LuGaPAs (space group Pmm2) (+1.6% biaxial strain in the (010) plane) was studied in GGA-PBE, where its energy difference ΔE with respect to the unstrained lattice equals 4.469 meV per atom and its average in-plane stress (tensile positive) equals 1.644 GPa.
Within PET-OMat-S (machine-learned potential), MnFe6Pt2Co (space group P4mm) is found to have a minimum optical phonon frequency ω_min at the Γ point (imaginary modes negative) of 56.95 1/cm.